## La2Ni2AsP(11-20) [#187], 8.1 Å thick film
r²SCAN results
work function Φ: 3.22 eV

## BaZn2Al5 intermetallic [#71], (100) surface, 10.6 Å thick film
GAM results
remark: doubtful: it includes the strain energy of another functional's geometry
E_surf: 0.84 J m-2

## Sn2Si9C [P3m1], P substituting for Si (site 6 of 9), 1 in 27
HSEsol results
average DOS within approximately ±0.4 eV of the Fermi level: 0.177 states/eV per atom

## Zr2Pt2S3Se5 [#6]
rev-vdW-DF2 results
average volume per atom: 22.1 Å3/atom